Q: What does r2SCAN+rVV10 give for the etch step *PtF3 + *F → PtF4(g) (the Pt is an adatom, and takes F from the terrace) on Pt(111) with a terrace F density of 8.4 per nm² (1.07 nm² surface cell)?
A: The r(Pt-F) at the TS, bond formed is 2.44 angstrom and the lower bound for the TS imaginary mode (magnitude) is 116 cm⁻¹.